Within r²SCAN, an O atom (bonded to 3 In; to 3 In and 1 Ga without the defect; 2.08 Å from the defect) at an O vacancy (charge +2; the missing O was bonded to 3 In and 1 Ga; nearest metals In at 2.2 Å, In at 2.3 Å, Ga at 2.3 Å, In at 2.7 Å and In at 3.4 Å) in a-InGaZnO<sub>4</sub> (cooling rate 270 K/ps) (remark: not checked against measurements; a learned potential made the glass; the structure isn't a minimum in HSE06; without the cell's charged background, about 0.2 eV higher per unit of positive charge; with the core hole its sign may differ) is found to have an initial-state contribution to the O 1s binding energy shift from the average over O atoms in the defect-free film of 0.29 eV and an O 1s BE shift (initial state only, same atom, defective minus pristine) of 0.36 eV.